Calculated properties

PBEsol run on SiO2 in P6222 finished: E − E(P1) = -28.72 meV per atom